Computed values

* CdZn4S4Te (space group R3m), on the lattice of MgZn4S4Te: r2SCAN lowest zone-center optical phonon frequency (negative if imaginary) 32.97 cm-1